Calculated properties

Compound	Space group	Case	Functional	Remark	Result
amorphous InGaZnO4 cooled from the melt at 3 K/ps	-	O atom (bonded to 3 Ga; 2.69 Å from the defect) at an O vacancy with one H 3.4 Å away (charge -1; as H on metal; the missing O was bonded to 2 Ga and 2 Zn; the metals nearest to the vacant site are Zn at 1.3 Å, Zn at 1.6 Å, Ga at 2.3 Å, In at 2.8 Å and Ga at 3.2 Å)	r²SCAN	not checked against measurements; a learned potential made the glass; it may ionize in a larger cell; metals trap two of the electrons, and in HSE06 such forms are almost never as stable as charge +1; without the cell's charged background, about 0.2 eV higher per unit of positive charge; with the core hole its sign may differ	initial-state ΔBE(O 1s) vs. the O mean in the defect-free film 0.62 eV; initial-state contribution to the O 1s binding energy shift, referenced to the same atom with no defect present -0.09 eV
β-trisilicon tetranitride	P63/m	aluminum–silicon defect pair (Al_{Si}–Si_{N}), on N bonded to 3 Si at 1.73 Å on average, magnetization 0 μB per cell at charge +2 and 1 μB per cell at charge +1	DD-r2SCAN	it has rearranged away from the named sites; one charge is never the lowest (negative U); such values missed their lab check	vertical emission energy for radiative electron capture at charge state +2 3.02 eV; vertical optical transition energy for electron ionization at q = +1 6.47 eV; E_em for hole capture at q = +1 (vertical, if radiative) 0.48 eV; optical ionization energy (vertical) for hole detrapping from charge +2 3.93 eV
CH3C(CH)NC(CH2)NC(CH2)CH2 adsorbed on Al/Cu-terminated η2-CuAl(001) (axes b < c < a)	-	-	rev-vdW-DF2	-	closest C(ads)–Cu(surf) contact 2.05 Å; closest C(ads)–Al(surf) contact 2.05 Å; closest N(ads)–Al(surf) contact 1.94 Å; d_max(C-C) within the adsorbate 1.51 Å; longest intra-adsorbate C-N bond length 1.42 Å
reaction Ni(acac)2(g) + 16 H2O(g) → Ni(s) + 10 CO2(g) + 23 H2(g)	-	acac: acetylacetonate	ωB97M-V with measured sublimation enthalpies	this method missed its lab check	reaction enthalpy at 298 K 7.48 eV
magnesium monoxide	-	scandium–vacancy defect pair (Sc_{Mg}–V_{O}), charge state 0, total spin 1/2, approximate point group C2v	PBEsol on HSE06 geometries	-	N↑ − N↓ summed over all Mg atoms 0.23 electrons; N↑ − N↓ summed over all O atoms 0.17 electrons; N↑ − N↓ summed over all Sc atoms 0.60 electrons
2H-MoTe2	P63/mmc	Na on Mo's site	r2SCAN+rVV10	-	nearest-neighbour Na–Te distance, charge state -2 2.85 Å; displacement of Na from the lattice site in charge state -2 0.16 Å
aluminium nitride	-	gold at the aluminum position (Au_{Al}), charge 0, spin 1, about C1 symmetry, nucleus: Al with 4 N at 1.86 to 1.89 Å, 3.25 Å from the atom with the most spin	HSE06	the isotropic part lacks core polarization	smallest-magnitude principal value of the ²⁷Al hyperfine tensor -7.49 MHz; intermediate-magnitude principal value of the ²⁷Al hyperfine tensor -8.06 MHz; principal ²⁷Al hyperfine coupling of largest magnitude -8.49 MHz
InAs(110) (bare)	-	band of the In-Cl stretch of Cl bonded to In (one mode per cell) at the reacting site after the step MoO2Cl2 → MoO2Cl* + Cl*, in-plane cell area of 1.6 nm²	PBEsol	the product may have lower forms	mean bond length ⟨r⟩ of the stretching bonds 2.382 Å
CH2CF2 adsorbed on the Ir(100) surface	-	-	detailed balance with unit sticking on r2SCAN+rVV10//rev-vdW-DF2	the same calculation in rev-vdW-DF2 missed its lab check on binding energies	log10 of the desorption rate constant in s⁻¹ at 200 °C -3.0; log10 of the desorption rate constant in s⁻¹ at 300 °C 0.5; log10 of the desorption rate constant in s⁻¹ at 400 °C 2.9
amorphous gallium zinc oxide with an atomic Ga:Zn ratio of 5:1	-	Ga atom (with a share of the trapped electrons; neighbours O at 1.84, 1.93 and 2.10 Å; nearest metal Ga at 2.49 Å; 1.67 Å from the defect) at an O vacancy (charge 0; the missing O was bonded to 3 Ga; nearest metals Ga at 1.2 Å, Ga at 1.7 Å, Ga at 2.6 Å, Ga at 3.1 Å and Ga at 3.1 Å)	r²SCAN	not checked against measurements; a learned potential made the glass; includes a lasting rearrangement of the glass; with the core hole its sign may differ	initial-state ΔBE(Ga 1s) vs. the Ga mean in the defect-free film 0.21 eV; initial-state contribution to the Ga 1s binding energy shift, referenced to the same atom with no defect present -0.45 eV
amorphous In-Zn oxide (In:Zn = 2:1)	-	In atom (bonded to 6 O; 3.78 Å from the defect) at interstitial H (charge -1; as a hydroxyl; nearest metals In at 2.6 Å, In at 2.8 Å, In at 2.8 Å, In at 2.8 Å and In at 3.2 Å)	HSE06 on r2SCAN geometries	such values missed their lab check, which had only other elements; a learned potential made the glass; it may ionize in a larger cell; metals trap two of the electrons, and in HSE06 such forms are almost never as stable as charge +1; includes a lasting rearrangement of the glass	¹¹⁵In C_Q 160 MHz
normal Hf–O bond near the HfO2/Si interface on the (001) face	-	1.7 Å into the amorphous HfO2 from interface 1, the upper (001) face of Si against HfO2, total charge 0, reaction: among the atoms of Hf-O + HF, a step that breaks Si-O, O-Hf, O-H and Hf-F and forms Si-F, O-H and O-Hf	HISS	one path at one site in one model; not checked against measurements	ΔE_IS vs. neutral site + HF(g) -0.75 eV; ΔE_FS vs. neutral site + HF(g) 0.78 eV
monoclinic HfO2	P21/c	W on Hf's site next to interstitial H, charge 0, C1 symmetry, local vibrational mode: the highest of 3, mainly a stretch of W-H	HSE06 at r2SCAN's lattice	-	harmonic wavenumber ν̃ 2181 cm⁻¹
ordered Ga0.75Al0.25P	P-43m	copper at the aluminum position (Cu_{Al}), ordered alloy	r²SCAN	the spin is unsure	number of unpaired electrons (q = +1) 3; number of unpaired electrons (q = -1) 1; number of unpaired electrons (q = -2) 0.0; on-site magnetic moment of Cu in the +1 charge state, integrated over the PAW sphere 0.48 μ_B
LiNbO3-type lithium metatantalate	-	erbium at the tantalum position (Er_{Ta})	r²SCAN	-	nearest-neighbour Er–O distance, charge state +2 2.08 Å; displacement of Er from the lattice site in charge state +2 0.11 Å; nearest-neighbour Er–O distance, charge state -1 2.11 Å; displacement of Er from the lattice site in charge state -1 0.05 Å; nearest-neighbour Er–O distance, charge state -2 2.12 Å; displacement of Er from the lattice site in charge state -2 0.03 Å
the aqueous cleavage of the Ta-O bond of TaO(OH)2-OTaO(OH)2 (a cluster model of Ta2O5) by water	-	1 further explicit water, in pure water, hydrolysis	PBE0-D3(BJ)/SMD//B3LYP-D4	this method missed its lab check; includes the metal's uptake of water; the metal may hold too few waters; forms with a further bridge, which can be much lower, were left out	Gibbs energy change ΔG for forming the prereaction complex from the separated reactants at 25 °C -29.2 kJ mol⁻¹; ΔG(separated reactants → product complex) at 25 °C 17.4 kJ mol⁻¹
clean rutile TiO2 (110) surface	-	ordered monolayer of the carboxylic acid C12H22O2 (R-COOH → RCOO* + H*, R = undec-10-enyl, H* on a surface anion)	BEEF-vdW on rev-vdW-DF2 geometries	this kind of calculation missed its lab check; sensitive to the slab's thickness; at one density or more, not every molecule is bonded to the surface; at one density or more, protons moved, so the layer isn't quite the equation's product	packing density with the lowest energy per molecule among 2.61, 3.49 and 5.23 2.61 molecules/nm²
c-boron monoarsenide	-	carbon–hydrogen defect pair (C_{As}–H_{i}), charge -1, C3v symmetry, local vibrational mode: the 5th highest of 7 found about its light atoms, in a phonon gap	r²SCAN	its lab check passed, but had no case like this; further local modes may be missing	Δω_harm (H→D at the defect) -20.7 cm⁻¹; harmonic H/D frequency ratio with the defect's H replaced by D 1.040; harmonic isotopic shift Δν relative to ¹²C on ¹³C labeling of the defect's C atom -1.7 cm⁻¹; harmonic frequency shift Δω for ¹⁰B relative to ¹¹B at a boron site 1.21 Å away from the defect's hydrogen 17.6 cm⁻¹
gas-phase redistribution reaction SiH2(OCH3)2 + SiH4 → 2 SiH3OCH3	-	-	ωB97M-V//ωB97X-D3(BJ)	not checked against measurements	heat of reaction ΔH at 298 K 30.3 kJ mol⁻¹; ΔG of reaction at 100 °C and 1 bar 19.1 kJ mol⁻¹; ΔG of reaction at 200 °C and 1 bar 15.6 kJ mol⁻¹; ΔG of reaction at 300 °C and 1 bar 12.0 kJ mol⁻¹; ΔG of reaction at 400 °C and 1 bar 8.3 kJ mol⁻¹
solid Sc(C9H15O2)3 (C9H15O2 has SMILES CCCCC(C(C)=O)=C(C)[O-])	-	molecular solid, space group: P-1, formula units per primitive cell: 2, packing: hypothetical, from the Co analog	rev-vdW-DF2	this method missed its lab check on differences between like compounds; this functional's sublimation energies depend on the pseudopotentials	electronic energy change on sublimation (no vibrational terms) 195.3 kJ mol⁻¹; sublimation enthalpy at 298 K, estimated as the static lattice energy magnitude minus 2RT 190.4 kJ mol⁻¹; E_coh (relative to isolated molecules at the in-crystal geometry) 217.4 kJ mol⁻¹; energy change on relaxing an isolated molecule from its crystal geometry -22.0 kJ mol⁻¹
amorphous indium zinc oxide with an atomic In:Zn ratio of 1:2	-	Zn atom (bonded to 5 O at 1.93 to 2.31 Å), pristine, quenched model 4	r²SCAN	such values missed their lab check; a learned potential made the glass	zinc-67 quadrupolar coupling C_Q -16.8 MHz; quadrupolar asymmetry parameter η_Q 0.15
CH2 adsorbed on the Rh(111) surface with 1.9 preadsorbed acetylacetonate ligands per nm²	-	1.57 nm² cell, acac: acetylacetonate	optB88-vdW//rev-vdW-DF2	the same calculation in rev-vdW-DF2 missed its lab check on clean surfaces; the clean surface's cell may differ in width	weakening of adsorption relative to the clean surface (positive if weaker) 0.11 eV
thermal ALD cycle HfBr4 → purge → N2H4 → purge for HfN on the Hf/N-terminated (100) surface of HfN	-	doses: 10 Pa for 2 s then 100 Pa for 10 s, with 5 s purges	a mean-field microkinetic model on rev-vdW-DF2 (worse than guessing on published processes)	this model missed its lab check; the model lacks some of a nitride's states, so a lack of growth may be false; saturation is unsure, as dense layers rebuild the surface; no growth of HfN; that may be false, as this functional puts deposition too far uphill	net per-cycle Hf growth at 400 °C 0.11 atoms/nm²; net per-cycle N growth at 400 °C 0.15 atoms/nm²
interstitial C atom in the vicinity of the SiO2/Si3N4 interface	-	1.3 Å into the amorphous SiO2 from interface 2, bonded to 1 N + 1 O + 1 Si at charge +2, bonded to 1 O + 2 Si at charge -2	HISS	one site in one model; the defect moves or rebonds away from this site; its depth differs with its charge; the same calculation in HSE06 missed its lab check	ε(+2/0) − E_VBM, a-Si3N4 0.32 eV
amorphous indium zinc oxide with an atomic In:Zn ratio of 5:1	-	Zn atom (bonded to 4 O; 2.51 Å from the defect) at interstitial H (charge -1; as a hydroxyl; nearest metals Zn at 2.5 Å, Zn at 2.6 Å, In at 2.7 Å, In at 2.7 Å and In at 2.8 Å)	LAK on r2SCAN geometries	such values missed their lab check; a learned potential made the glass; it may ionize in a larger cell; metals trap two of the electrons, and in HSE06 such forms are almost never as stable as charge +1	zinc-67 quadrupolar coupling C_Q -7.2 MHz
Mg diffusion along the (11-22)[1-100] symmetric tilt grain boundary in hcp Ru	-	-	r²SCAN	this method missed its lab check	energy difference between substitutional Mg and the most stable state of Mg there 0.00 eV; E(Mg_Ru + V_Ru pair) − E(most stable Mg state there) 1.94 eV
amorphous indium zinc oxide with an atomic In:Zn ratio of 1:3	-	Zn atom (neighbours O at 1.80, 1.86 and 2.05 Å; nearest metal Zn at 3.01 Å; 2.32 Å from the defect) at an O vacancy (charge +2; the missing O was bonded to 1 In and 3 Zn; nearest metals Zn at 2.3 Å, Zn at 2.3 Å, Zn at 2.5 Å, In at 2.5 Å and Zn at 3.1 Å)	HSE06 on r2SCAN geometries	such values missed their lab check; a learned potential made the glass; includes a lasting rearrangement of the glass; the sign means little, as η is near 1	zinc-67 quadrupolar coupling C_Q -51.0 MHz; quadrupolar asymmetry parameter η_Q 0.99
the reaction SiH3CH3* → CH3* + SiH3* on Si-terminated IrSi(011) (axes b < a < c) precovered with 8.9 CH3 per nm²	-	1.57 nm² cell	r2SCAN+rVV10//rev-vdW-DF2	not checked against measurements; the layer rearranges into a lower form than its reference; the layer has a lower arrangement that the search missed	reaction energy for separately adsorbed reactants and products -0.10 eV
restructured amorphous SiO2 surface bearing OH groups following uptake of 2.8 HF per nm²	-	surface area of 1.45 nm² per cell	r2SCAN+rVV10	a rebuilt layer, which a real surface needn't reach; one patch of a glass that a learned potential made	n_bb,broken per simulation cell 5
perovskite BaTiO3 with 2 K for Ba and 2 Ta for Ti in 8 formula units	-	one quasi-random cell, stress-free, space group Cm	PBEsol	not checked against measurements	lowest zone-center optical phonon frequency of the 40-atom cell without LO-TO splitting 96 cm⁻¹; highest optic-mode wavenumber at the Brillouin-zone centre (cell of 40 atoms, LO–TO splitting omitted) 849 cm⁻¹
amorphous oxide with a metal composition of In:Ga:Zn = 1:4:1	-	Ga atom (bonded to 4 O at 1.78 to 1.87 Å) (the higher in coupling of 2 such), pristine, quenched model 5	HSE06 on r2SCAN geometries	such values missed their lab check; a learned potential made the glass	⁷¹Ga C_Q -21.9 MHz
uncoated hexagonal La2O3 (0001)	-	ordered monolayer of the thiol C18H38S (R-SH → RS* + H*, R = octadecyl, H* on a surface anion), 3.74 molecules per square nanometre, with 2 in the computational cell	r2SCAN+rVV10 on rev-vdW-DF2 geometries	not checked against measurements; includes a rearrangement of the surface	SAM formation energy per molecule vs the unfunctionalized surface and gas-phase precursor (negative if exothermic) -2.94 eV